According to PBEsol, Ti2NbCo [P4/mmm] has an electronic density of states near the Fermi level (within about 0.2 eV) of 1.045 states/eV per atom, an average electron speed at the Fermi level of 2.916 10⁵ m/s, a Hill shear modulus of 41.19 GPa, a Hill-averaged Young's modulus of 114.1 GPa, a c11 of 212.6 GPa and a c12 of 174.0 GPa.

At the WC level, the Ti2Pd2Sn (0001) surface [R-3m] (9.5 Å film) shows an electronic density of states near the Fermi level (within about 0.2 eV) of 0.786 states/eV per atom, an electron spin polarization in an energy window around E_F of 10.08 % and a largest on-site spin moment of 0.258 μB.

At the vdW-DF-cx level, the BaPdNiGa (11-20) surface [R3m] (4.3 Å film) (remark: doubtful) shows an electronic density of states near the Fermi level (within about 0.2 eV) of 0.788 states/eV per atom.

At the PBEsol level, the (100) surface of LuAu3 [Pmmn] (7.4 Å film) (remark: doubtful) shows an electronic density of states near the Fermi level (within about 0.2 eV) of 0.367 states/eV per atom.

According to HSE06, Ti2TaW2Mo4 [C2/m] has an electronic density of states near the Fermi level (within about 0.2 eV) of 0.630 states/eV per atom.

According to PBEsol, a (110)-oriented film of Sc4RhGa3 (about 9 Å thick, with Sn for the outermost Ga) has an electronic density of states near the Fermi level (within about 0.2 eV) of 0.861 states/eV per atom.

According to HSE06, the (10-10) surface of BaY2S3 [P-3m1] (6.9 Å film) has an electronic density of states near the Fermi level (within about 0.2 eV) of 0.411 states/eV per atom.

At the HISS level, the (110) surface of WPt5Cu4 [P4/mmm] (3.9 Å film) shows an electronic density of states near the Fermi level (within about 0.2 eV) of 0.554 states/eV per atom.

According to r2SCAN+rVV10, the ZrCo4Ge6 (001) surface [I-42m] (12.8 Å film) has an electronic density of states near the Fermi level (within about 0.2 eV) of 0.412 states/eV per atom.

At the PBEsol level, NiAl2 [C2/m] shows an electronic density of states near the Fermi level (within about 0.2 eV) of 0.418 states/eV per atom.

At the r2SCAN level, the U2SbN2 (100) surface [I4/mmm] (3.8 Å film) shows an electronic density of states near the Fermi level (within about 0.2 eV) of 0.480 states/eV per atom, an electron spin polarization in an energy window around E_F of 69.49 % and a largest on-site spin moment of 1.622 μB.

According to WC, the La6CO5 (010) surface [C2/m] (10.9 Å film) has an electronic density of states near the Fermi level (within about 0.2 eV) of 0.641 states/eV per atom.